Computed values

Q: What does r²SCAN give for Ruddlesden-Popper barium orthoplumbate (space group I4/mmm)?
A: The E_f is -2.22 eV atom⁻¹.